Compound, Space group, Case, Method, Remark, Result
a single Mg adatom at a close-packed step of Ag(100), -, -, transition-state theory on r²SCAN+rVV10, this method missed its lab check on barriers, Γ_hop per path on the terrace at 25 °C 3.1e+06 s⁻¹; Γ_hop per path on the terrace at 100 °C 5.4e+07 s⁻¹; Γ_hop per path on the terrace at 250 °C 1.4e+09 s⁻¹; Γ_hop per path on the terrace at 400 °C 8.7e+09 s⁻¹
"O-site vacancy in amorphous quaternary Al–Sn–Zn–O, Al:Sn:Zn = 1:2:4", -, averaged across sites, HSE06 + transition-state theory with r²SCAN prefactors, a learned potential made the glass; not checked against measurements; in r2SCAN it would probably ionise first at most sites; a larger cell would probably lower r2SCAN's barrier at some sites, "log10 rate constant (s⁻¹) at 100 °C for the lowest-barrier vacancy migration step, q = 0 -6.2; log10 rate constant (s⁻¹) at 250 °C for the lowest-barrier vacancy migration step, q = 0 -0.5; log10 rate constant (s⁻¹) at 400 °C for the lowest-barrier vacancy migration step, q = 0 2.6"
ordered Hf0.5Zr0.5O2, Pc, "point defect Ta_Hf, polar orthorhombic phase, Hf and Zr in alternate (001) planes, charge -1, spin 1, about C1 symmetry, nucleus: Zr with 7 O at 2.05 to 2.33 Å, 3.36 Å from the atom with the most spin", HSE06, hardly checked against measurements for such a metal; the isotropic part is numerically unsure by about 3 MHz; the isotropic part lacks core polarization, ⁹¹Zr isotropic hyperfine coupling constant 3.11 MHz
non-crystalline In–Ga–Zn oxide with [In]:[Ga]:[Zn] = 1:4:1, -, "O atom (neighbours Ga at 1.84 Å (which has 4 O), Ga at 1.86 Å (4 O), Ga at 2.05 Å (5 O), In at 2.50 Å (7 O)), pristine structure from quench run 5", HSE06 ΔSCF on r²SCAN geometries, not checked against measurements; a learned potential made the glass, O 1s XPS binding energy shift vs. the mean over O atoms in the defect-free film 0.58 eV
HfSiO4, I41/amd, "La on Hf's site next to a vacancy of O, charge -2, spin 1/2, about Cs symmetry, nucleus: Hf with 8 O at 2.09 to 2.35 Å, 3.54 Å from the atom with the most spin", PBEsol on HSE06 geometries, -, site spin magnetisation (Voronoi-cell integration) 0.002 electrons
GaN (gallium(III) nitride), -, "V_N-In_Ga pair, charge +2, spin 1/2, about Cs symmetry, nucleus: Ga with 4 N at 1.92 to 2.01 Å, 5.19 Å from the atom with the most spin", PBEsol on HSE06 geometries, "rough, as it's sensitive to the k-mesh; the isotropic part lacks core polarization", "⁶⁹Ga isotropic hyperfine coupling 25.8 MHz; b(⁶⁹Ga) (axial hf term, A∥ = a + 2b) 1.67 MHz"
wurtzite Al0.67Sc0.33N with Ca on 4.17% of the cation sites and Hf on 4.17% of the cation sites, -, "stress-free, one quasi-random Al28Sc16Hf2Ca2N48 cell, lowest unconstrained path found for polarization reversal in 48 formula units", HSE06 on r²SCAN+rVV10 geometries, -, theoretical electronic band gap (at the transition state) 2.51 eV
step from cyclo[CCCH2CH2CCHCH2CH]* and O* (initial state) to cyclo[CCCH2CH2CCCH2CH]* and OH* (final state) on the Ir(100) facet, -, -, rev-vdW-DF2, this method missed its lab check, activation barrier with respect to the separately adsorbed reactants 1.23 eV
missing oxygen atom near the interface of o-Hf0.5Zr0.5O2(100) on a-Al2O3, -, "d = 1.9 Å from interface 2 into a-Al2O3, local coordination 3 × Al", HSE06, one site in one model; this method missed its lab check, isotropic 27Al hyperfine parameter at the most spin-polarized atom in charge state +1 635.1 MHz
a-In-Ga-O (cation ratio In:Ga = 2:1), -, hydroxyl's H at interstitial H (charge -1; with two electrons trapped on metals), HSE06 on r²SCAN geometries, "such values missed their lab check, which had only other elements; a learned potential made the glass; most sites may ionize in a larger cell; some sites aren't minima in HSE06; some sites include a lasting rearrangement of the glass; most sites are probably less stable than at charge +1", "mean magnitude of the ²H quadrupolar coupling constant C_Q over 33 sites 0.243 MHz; ²H C_Q magnitude (min. of 33 sites) 0.157 MHz; highest absolute value of C_Q(²H) across 33 sites 0.299 MHz; site-to-site variation in the absolute ²H quadrupole coupling constant C_Q (1σ, 33 sites) 0.041 MHz; mean absolute value of C_Q(H-2) over the 5 sites where its O neighbour is bonded to 2 In 0.273 MHz; avg. absolute ²H QCC (C_Q, 10 sites, attached O bonded to 2 In + 1 Ga) 0.233 MHz"
substitutional C on an O site with added H near the amorphous HfO2/amorphous In2O3 interface, -, "a-In2O3 side of interface 1, d = 2.3 Å", TASK, one site in one model; one charge is only metastable; the glass itself may hold the carrier; the passivant doesn't stay bonded at the defect; a nearby site is lower; a lower state of another sort isn't counted; includes a wider rearrangement of the stack; an unsure charge correction; its depth differs with its charge; the same calculation in HSE06 missed its lab check, "E(+7/+5) − E_V, with E_V of amorphous In2O3 2.16 eV"
bare InP(110), -, "O atom (in H2O; bonded to 2 H, and to In of the surface; donating an H bond to O) of reacted H2O2 (split into O (on P) and H2O (on In)), coverage 0.68 per nm²", PBEsol ΔSCF on r²SCAN+rVV10 geometries, not checked against measurements; other products may be lower, ΔE_B(O 1s) relative to gas-phase H2O2 (O bonded to H and O) -3.46 eV
Ge-doped monoclinic Hf0.75Zr0.25O2 (P21/c) with 3.12% of cation sites substituted, -, "fully relaxed, single Hf23Zr8GeO64 SQS", r²SCAN+rVV10, -, ECN(Ge) 5.7; mean bond length of germanium atoms 1.934 Å; ECN(Hf) 6.7; mean bond length of hafnium atoms 2.124 Å; ECN(Zr) 6.7; mean bond length of zirconium atoms 2.134 Å
amorphous InGaZnO4 (cooled at 3 K/ps), -, "O atom (bonded to 2 In and 2 Zn; 3.24 Å from the defect) at interstitial H (charge -1; as a hydroxyl; nearest metals Ga at 2.3 Å, Zn at 2.4 Å, Zn at 2.5 Å, Zn at 2.6 Å and In at 2.6 Å)", r2SCAN, "such values missed their lab check; a learned potential made the glass; it may ionize in a larger cell; metals trap two of the electrons, and in HSE06 such forms are almost never as stable as charge +1", nuclear quadrupole coupling constant C_Q of ¹⁷O 2.19 MHz; electric field gradient asymmetry parameter 0.84
Mn adatom on single-layer 1T-HfS2, -, adsorbed without reacting with the surface, PBEsol, the same calculation in r2SCAN+rVV10 missed its lab check, "energy gain on adsorption of an isolated atom, E(slab) + E(free atom) − E(adatom/slab) 3.41 eV"
H2F3⁻-mediated Si–N bond breaking in the Si(NHSiH3)(OH)2-NHSiH3 cluster model of silicon nitride in water, -, "3 added explicit waters, c(etchant) = 1 mol/L, along the associative path", PBE0-D3(BJ)/SMD//B3LYP-D4, this method missed its lab check; the change with temperature is unreliable; ωB97M-V's Si-N barriers are far below those from measured etch rates, base-10 logarithm of the per-bond Eyring rate in s⁻¹ at 80 °C and an etchant concentration of 1 mol L⁻¹ 2.9
bare anatase TiO2(101), -, "reacted hexafluorobutadiene (rearranged), coverage 0.86 per nm²", r²SCAN on r²SCAN+rVV10 geometries, other products may be lower, "vacuum level (VL) shift due to the adsorbate, referenced to the adsorbate-free surface -0.23 eV"
Rh(CH2CHCH2)(CH2CHCH)* → Rh(CH2CHCH2)* + CH2CHCH* on Rh(100), -, -, harmonic transition-state theory on r²SCAN+rVV10//rev-vdW-DF2, the same calculation in rev-vdW-DF2 missed its lab check on barriers, "log10(k_1/s⁻¹), forward step, T = 200 °C 10.0; log10(k_1/s⁻¹), forward step, T = 300 °C 10.5; log10(k_1/s⁻¹), forward step, T = 400 °C 10.9; log10(k_rev/s⁻¹) at 300 °C, per site at unit coverages 10.3"
ZnO (zinc(II) oxide), -, "point defect Mn_Zn, charge 0, spin 5/2, about C3v symmetry, nucleus: Mn with 4 O at 2.03 to 2.04 Å, part of the defect and with the most spin", r²SCAN on HSE06 geometries, -, site spin magnetisation (Voronoi-cell integration) 4.561 electrons
0.25 ML O(hcp)/Ru(0001)-(2×2), -, "Si atom (bonded to 4 I, and to O of the surface) of intact adsorbed SiI4, adsorption density 0.99 nm⁻²", PBEsol ΔSCF on r²SCAN+rVV10 geometries, "its lab check passed, but had no case like this; at best metastable, as a reacted form is lower", "Si 2p3/2 binding energy (referenced to the Fermi level, calibrated to one measured line) 101.30 eV"
monoclinic hafnium dioxide, P2_1/c, "O_i-H_i pair, net spin moment: 1 μB for charge -2, 0 μB for charge -3, metastable defect configuration for charge -3", HSE06, one charge is never the lowest (negative U); the pair isn't bound at some charges; one vibration describes it poorly; such values missed their lab check, dimensionless Huang–Rhys coupling constant S for the defect relaxing in charge state -2 from its charge -3 geometry 45; effective phonon frequency ħΩ for charge state -2 in the -2/-3 configuration coordinate diagram 56 meV; effective phonon frequency ħΩ for charge state -3 in the -2/-3 configuration coordinate diagram 36 meV
rhombohedral lanthanum aluminum oxide, -, point defect Er_La, r2SCAN, -, "r_min(Er–O), charge state q = 0 2.37 Å; off-center displacement of Er (charge state 0) 0.08 Å"
a-Ga-Zn-O (cation ratio Ga:Zn = 1:5), -, "O atom (bonded to 4 Zn; 2.81 Å from the defect) at an O vacancy (charge +2; the missing O was bonded to 5 Zn; nearest metals Zn at 2.3 Å, Zn at 2.3 Å, Zn at 2.4 Å, Zn at 2.6 Å and Zn at 2.7 Å)", HSE06 on r²SCAN geometries, such values missed their lab check; a learned potential made the glass; includes a lasting rearrangement of the glass, nuclear quadrupole coupling constant C_Q of ¹⁷O -4.49 MHz
α-cristobalite SiO2(101) slab with a surface F density of 4.9 atoms/nm², -, "N atom (bonded to 2 H and N) of intact adsorbed N2H4, adsorption density 0.61 nm⁻²", r²SCAN on r²SCAN+rVV10 geometries, -, "ground-state partial charge on N from Bader analysis -0.77 e; Q_Bader of N (final state, incl. core-hole charge) -0.90 e; ΔN_Bader of the adsorbate (core-hole state minus ground state, overestimates charge transfer) 0.11"
K_W in a-WSi2, -, arithmetic mean over sites, r2SCAN, not checked against measurements; a learned potential made the glass; some hops differ from the host atom's; only 2 sites gave a value; sites were chosen for an easy hop of the host's atom, binding energy to a neighboring W vacancy (positive = attractive) 2.56 eV
gas-phase ion-pair formation e⁻ + Se(NH2)(OtBu) → Se(NH2)⁻ + OtBu⁺ (rearranged) + e⁻, -, -, PBE0-D3(BJ)//ωB97X-D3(BJ), not checked against measurements, thermodynamic threshold energy at 0 K 6.81 eV
reaction 10 Ti(CH3)Cl3(g) + Si2Cl6(g) + 5 H2(g) → TiSi2(s) + 9 TiCl4(g) + 10 CH4(g), -, -, optB88-vdW//rev-vdW-DF2, "this method missed its lab check, putting depositions too far uphill", "ΔE_rxn (electronic) -10.62 eV; Δ_rG at 200 °C, p_i = 1 bar for every gas -10.34 eV; Δ_rG at 300 °C, p_i = 1 bar for every gas -10.46 eV; Δ_rG at 400 °C, p_i = 1 bar for every gas -10.55 eV"
bare Cu(111) surface, -, "reaction SiH3* → SiH2* + H* (further dissociation; following SiH4 → SiH3* + H*; the grafted Si is bonded to three Cu of the surface), surface supercell of 0.88 nm²", RPBE//r²SCAN+rVV10, not checked against measurements, activation barrier 0.50 eV; reverse activation energy 0.14 eV
"AlN(0001), with three F for every four top Al atoms", -, "recoil ejection of AlF from the surface, kick along the outward normal to the group AlF as a whole with ligands that it shared with its neighbours, which has 3 Al-N, 1 Al-F and 1 F-Al bonds to the surface and whose Al lies 1.69 Å below the highest atom, 1.00 nm² cell at 0 K", RPBE on r²SCAN geometries, not checked against measurements, neutral AlF removal energy at frozen geometry 10.03 eV
"Ge(100)-(2×1), with one OH and one H on each dimer, and every OH on the same side of the row", -, "band of the rock of CH3 bonded to N (the lower in wavenumber of 2 such; 3 modes per cell) at the reacting site after the step O-H* + Hf(NEtMe)4 → O-Hf(NEtMe)3* + HNEtMe, 1.3 nm² cell", r²SCAN+rVV10, not checked against measurements; the product may have lower forms, surface-normal component of the infrared intensity per cell 0.3 km/mol
gaseous nPr, -, name: propyl radical, binary-encounter-Bethe (BEB) theory on G0W0 levels//ωB97X-D3(BJ), not checked against measurements, Maxwellian electron-impact ionization rate coefficient at T_e = 2 eV 2.3e-16 m³/s; Maxwellian electron-impact ionization rate coefficient at T_e = 3 eV 1.7e-15 m³/s; Maxwellian electron-impact ionization rate coefficient at T_e = 5 eV 1.1e-14 m³/s; Maxwellian electron-impact ionization rate coefficient at T_e = 10 eV 6e-14 m³/s
a-In-Zn-O (cation ratio In:Zn = 2:1), -, "O atom (neighbours Zn at 2.05 Å (which has 5 O), In at 2.07 Å (5 O), In at 2.20 Å (5 O), In at 2.38 Å (6 O); 3.78 Å from the defect) at an O vacancy (charge 0; the missing O was bonded to 3 In and 1 Zn; nearest metals Zn at 1.8 Å, In at 1.8 Å, In at 2.5 Å, In at 2.7 Å and Zn at 3.8 Å)", LAK on r²SCAN geometries, such values missed their lab check; a learned potential made the glass, nuclear quadrupole coupling constant C_Q of ¹⁷O 4.08 MHz; electric field gradient asymmetry parameter 0.51